{"compound": "interface of Ti(0001) on 4H-SiC(0001)", "method": "r2SCAN meta-GGA", "remark": "the cell has a built-in field; an idealized interface; this method failed its lab check on Si and Ge", "n-type Schottky barrier height [eV]": 0.95, "p-type SBH [eV]": 1.65}
{"compound": "PrCd(100)/NbFeSb(100) interface", "method": "r²SCAN+rVV10 with HSE06 band edges", "remark": "this method failed a lab check: a barrier's change between two metals on one substrate; 4f levels left out", "n-SBH [eV]": 0.40, "p-SBH [eV]": 0.86}
{"compound": "1L arsenene supported on NbS2", "method": "r²SCAN+rVV10 with HSE06 band edges", "remark": "this method failed a lab check: a barrier's change between two contacts, against spectra", "n-SBH [eV]": 1.882, "p-SBH [eV]": 0.223}
{"compound": "TaRu(101)/CdZnTe2(112) [zincblende (110)] interface", "method": "r²SCAN+rVV10 with HSE06 band edges", "remark": "this method failed a lab check: a barrier's change between two metals on one substrate", "n-SBH [eV]": 0.00, "p-SBH [eV]": 1.53}
{"compound": "Ta/3C-SiC(001) contact", "method": "r²SCAN with HSE06 band edges", "remark": "this method failed its lab check", "n-SBH [eV]": 0.02, "p-SBH [eV]": 2.20, "measured": "Ta on SiC (4H): Schottky barrier for electrons = 1.1 eV ((0001) face, I-V)"}
{"compound": "Se substituting for Si at the NiSi(001)/Si(001) interface", "system": "1.12×10¹⁴ atoms/cm²", "method": "HSE06 hybrid DFT", "remark": "a nearly equal site gives another shift; an idealized interface; the same calculation in r2SCAN failed its lab check", "n-type Schottky barrier height [eV]": 0.74, "p-type SBH [eV]": 0.41}
{"compound": "LaCu2/AlGaSb2(001) contact", "method": "r²SCAN with HSE06 band edges", "remark": "this method failed its lab check", "n-SBH [eV]": 0.15, "p-SBH [eV]": 0.70}
{"compound": "NiSi2(110)/Si(110), Cl interstitial at the interface", "system": "1.59×10¹⁴ atoms/cm²", "method": "HSE06 hybrid DFT", "remark": "another sort of site lies lower; an idealized interface; the same calculation in r2SCAN failed its lab check", "n-type Schottky barrier height [eV]": 0.60, "p-type SBH [eV]": 0.55}
{"compound": "MgGa2 on GaN(000-1)", "method": "r²SCAN with HSE06 band edges", "remark": "this method failed its lab check", "n-SBH [eV]": 0.43, "p-SBH [eV]": 2.72}
{"compound": "I4/mmm TiH2(101) on P-3m1 SnSe2(0001)", "method": "r²SCAN+rVV10 with HSE06 band edges", "remark": "this method failed a lab check: a barrier's change between two metals on one substrate", "n-SBH [eV]": 0.21, "p-SBH [eV]": 1.05}
{"compound": "Co2FeAl(100)/AgCuS(010) interface", "method": "r²SCAN+rVV10 with HSE06 band edges", "remark": "this method failed a lab check: a barrier's change between two metals on one substrate", "n-SBH [eV]": 0.38, "p-SBH [eV]": 0.75}
{"compound": "Ni3Sn4(20-1)/SnS(100) interface", "method": "r²SCAN+rVV10 with HSE06 band edges", "remark": "this method failed a lab check: a barrier's change between two metals on one substrate", "n-SBH [eV]": 0.75, "p-SBH [eV]": 0.48}